First-principles data

Q: What does r²SCAN give for a (0 1 0) slab of ordered Si0.5Ge0.25Sn0.25 [Fmm2, no. 42] (14.5 Å film, hydrogen-capped)?
A: The ionization potential is 4.36 eV.

Task: estimate the GGA-PBEsol result for Mn4FeRh7Si4 [P-43m, no. 215].
Answer: volume 12.6 Å³ per atom

Q: What does optB88-vdW give for a zinc atom occupying a magnesium lattice site (Zn_Mg) in Mg2ScPd [Cmcm, no. 63] (1 in 12)?
A: The density of states within about 0.4 eV of the Fermi level is 0.654 states/eV per atom.

Task: estimate the GGA-PBEsol result for a (0 0 1) slab of scheelite-type SrZnF4 (8.7 Å film).
Answer: calculated band gap 5.03 eV